First-principles data

1. non-crystalline Si3N4 with 4.3 surface NH2 and 4.3 surface NH per square nanometer, HfCl4 adsorbed on a full inhibitor layer of phenol (bound by phenol → C6H5O* + H*; 1.7 per nm²), less one molecule per cell,, 1.16 nm² cell, gas at 10 Pa: transition-state theory on ωB97M-V//r²SCAN+rVV10 (remark: not checked against measurements; one patch of a glass that a learned potential made; the slab has a lower form; with estimated vibrations) log10 of the equilibrium fractional coverage by the intact molecule at 250 °C, ignoring reactions 0.0
2. hydroxylated m-HfO2(-111) (2.3 terminal OH/nm², 2.3 bridging OH/nm²), reaction Hf(NMe2)4 → Hf(NMe2)3* + NMe2* (Hf(NMe2)4 = tetrakis(dimethylamido)hafnium) at a full inhibitor layer of aniline (bound by aniline + OH* → C6H6N* + H2O; 4.6 per nm²), less one molecule per cell,, 1.31 nm² cell, gas at 10 Pa: transition-state theory on HSE06-D3(BJ)//r²SCAN+rVV10 (remark: not checked against measurements; from a constrained structure, not a true saddle; with estimated vibrations) log10(k/s⁻¹) from the adsorbed state at 250 °C -34.0
3. TiN(111) surface with a full O monolayer at bulk-continuation N sites, one in three O present as O-H, HfCl4 adsorbed on a full inhibitor layer of 3-hexyne (bound by hexyne + H* → C6H11*; 3.1 per nm²), less one molecule per cell,, 1.62 nm² cell: r²SCAN+rVV10 (remark: not checked against measurements) molecular E_ads, negative for exothermic adsorption -0.57 eV
4. pristine Cu(111), reaction Ru(EtCp)2 → Ru(EtCp)* + EtCp* (Ru(EtCp)2 = bis(ethylcyclopentadienyl)ruthenium) at a full inhibitor layer of butylsilane (bound by SiH3(nBu) → SiC4H11* + ½ H2; 6.1 per nm²), less one molecule per cell,, 1.48 nm² cell: rev-vdW-DF2//r²SCAN+rVV10 (remark: not checked against measurements; a surface atom is drawn up, over an unknown barrier; from a constrained structure, not a true saddle; its electronic state is in doubt) saddle-point energy relative to the isolated reactants 4.45 eV, activation barrier relative to the adsorbed state 5.20 eV
5. hydroxylated α-cristobalite SiO2(101) (4.9 single silanols/nm²), Mo(CO)6 adsorbed, 1.63 nm² cell: transition-state theory on r²SCAN+rVV10 (remark: not checked against measurements) Arrhenius E_des for intact molecular desorption at 250 °C 0.44 eV, log10(A_des / s⁻¹) for molecular desorption at 250 °C 16.7, log10 of the molecular desorption rate constant in s⁻¹ at 150 °C 11.4, log10 of the molecular desorption rate constant in s⁻¹ at 250 °C 12.4, log10 of the molecular desorption rate constant in s⁻¹ at 350 °C 13.1
6. 4H-SiC(0001) slab with every top-layer silicon atom terminated by one hydrogen atom, reaction Si-H* + MoF6 → Si-F* + MoHF5, 0.98 nm² cell: rev-vdW-DF2//r²SCAN+rVV10 (remark: r2SCAN+rVV10 missed its lab check on barriers; an electron probably moves on adsorption; on the hexagonally stacked one of this polytype's two terraces) activation barrier relative to the adsorbed state 1.37 eV
7. pristine Ru(0001), reaction [C8H17O3P]H* + RuO4 → [C8H17O3P]ORuO2(OH)* at a full inhibitor layer of octylphosphonic acid (bound by OctPO3H2 → PC8H18O3* + ½ H2; 5.7 per nm²), 1.57 nm² cell: r²SCAN+rVV10 (remark: not checked against measurements) saddle-point energy relative to the isolated reactants 0.43 eV, activation barrier relative to the adsorbed state 1.38 eV, reaction energy from the separated reactants to the adsorbed products -1.50 eV
8. OH-terminated amorphous Al2O3 (7.2 OH nm⁻²), H2 adsorbed on a full inhibitor layer of butyl(dimethylamino)dimethylsilane (bound by SiMe2(nBu)(NMe2) + H* → SiC6H15* + C2H7N; 2.7 per nm²), 1.11 nm² cell: ωB97M-V//r²SCAN+rVV10 (remark: r2SCAN+rVV10 missed its lab check on layers' densities and losses; one patch of a glass that a learned potential made; the slab has a lower form) molecular E_ads, negative for exothermic adsorption -0.14 eV
9. amorphous MoO3 with an OH density of 4.1 nm⁻², as a model of native Mo oxide, reaction Ru(EtCp)2 → C14H17Ru* + H* (by C-H scission; Ru(EtCp)2 = bis(ethylcyclopentadienyl)ruthenium) at a full inhibitor layer of ethanol (bound by EtOH + OH* → C2H5O* + H2O; 3.4 per nm²), 1.46 nm² cell: HSE06-D3(BJ)//r²SCAN+rVV10 (remark: not checked against measurements; its electronic state is in doubt; may be too low, as electrons probably enter the slab's coarsely sampled conduction band; one patch of a glass that a learned potential made; the reference layer relaxed to a lower form) reaction energy from the separated reactants to the adsorbed products -1.30 eV
10. bare cubic TaN(100), distorted, reaction SiMe2(NMe2)2 → SiMe2(NMe2)* + NMe2* (SiMe2(NMe2)2 = bis(dimethylamino)dimethylsilane), 1.54 nm² cell, gas at 10 Pa: transition-state theory on r²SCAN+rVV10 (remark: this method missed its lab check on sticking probabilities; a structure isn't fully relaxed; the ideal slab's distortion is peculiar to this cell; the product can fall back, so it assumes a further step that takes 1 s) lg(r_net / s⁻¹) per site, competing pathways excluded, T = 150 °C 1.2, lg(r_net / s⁻¹) per site, competing pathways excluded, T = 250 °C 1.2, lg(r_net / s⁻¹) per site, competing pathways excluded, T = 350 °C 1.2, lg(r_net / s⁻¹) per site, competing pathways excluded, T = 450 °C 0.2
11. pristine W(110), tricarbonyl(cycloheptatriene)molybdenum adsorbed on a full inhibitor layer of aniline (bound by aniline → C6H6N* + ½ H2; 2.7 per nm²), 1.48 nm² cell, gas at 10 Pa: transition-state theory on optB88-vdW//r²SCAN+rVV10 (remark: not checked against measurements; with estimated vibrations) log10 of the equilibrium fractional coverage by the intact molecule at 250 °C, ignoring reactions -6.4
12. bare NiAl(110), tetrakis(tert-butoxo)hafnium adsorbed, 0.92 nm² cell: rev-vdW-DF2//r²SCAN+rVV10 (remark: not checked against measurements; crowded by its periodic images) molecular E_ads, negative for exothermic adsorption -1.59 eV
13. clean (111) face of CoSi2 exposing a Si-Co-Si triple layer, reaction Hf(NMe2)4 → C8H23HfN4* + H* (by C-H scission; Hf(NMe2)4 = tetrakis(dimethylamido)hafnium) at a full inhibitor layer of aniline (bound by aniline → C6H6N* + H*; 3.6 per nm²), less one molecule per cell,, 1.10 nm² cell: optB88-vdW//r²SCAN+rVV10 (remark: not checked against measurements; an unconfirmed saddle) saddle-point energy relative to the isolated reactants -0.10 eV, activation barrier relative to the adsorbed state 1.12 eV, increase in TS energy caused by the inhibitor, relative to the uninhibited surface, each at its best site 1.69 eV
14. bare Co(0001), reaction C4H7O* → C3H7* + CO* at a full inhibitor layer of butanal (bound by butanal → C4H7O* + ½ H2; 6.1 per nm²), 1.47 nm² cell: optB88-vdW//r²SCAN+rVV10 (remark: r2SCAN+rVV10 missed its lab check on layers' densities and losses; the products may lie far above their lowest places) heat of reaction at the DFT energy level (ΔE), to adsorbed products 0.42 eV
15. dimerized Si(100)-(2×1) surface saturated with one H atom per dimer atom, reaction Si-H* + Mo(NtBu)2(NMe2)2 → Si-NMe2* + MoH(NtBu)2(NMe2) (Mo(NtBu)2(NMe2)2 = bis(tert-butylimido)bis(dimethylamido)molybdenum), 2.36 nm² cell, gas at 10 Pa: transition-state theory on optB88-vdW//r²SCAN+rVV10 (remark: r2SCAN+rVV10 missed its lab check on sticking probabilities; a lower path may exist; with estimated vibrations) lg(r_net / s⁻¹) per site, competing pathways excluded, T = 150 °C -3.4, lg(r_net / s⁻¹) per site, competing pathways excluded, T = 250 °C -3.2, lg(r_net / s⁻¹) per site, competing pathways excluded, T = 350 °C -3.1, lg(r_net / s⁻¹) per site, competing pathways excluded, T = 450 °C -2.9
16. (0001)-oriented hexagonal La2O3 with a hydroxyl-terminated surface carrying 10.0 OH sites per nm², reaction Ru(tmm)(CO)3 → RuC7H6O3* (in which the surface's O-H bond parts; Ru(tmm)(CO)3 = tricarbonyl(trimethylenemethane)ruthenium) at a full inhibitor layer of aniline (bound by aniline + OH* → C6H6N* + H2O; 3.3 per nm²), 1.20 nm² cell: rev-vdW-DF2//r²SCAN+rVV10 (remark: not checked against measurements; the inhibitors move aside, over an unknown barrier; the slab has a lower form; the surface has many forms, and lower ones may exist) saddle-point energy relative to the isolated reactants 1.27 eV, activation barrier relative to the adsorbed state 1.90 eV, increase in TS energy caused by the inhibitor, relative to the uninhibited surface, each at its best site 1.28 eV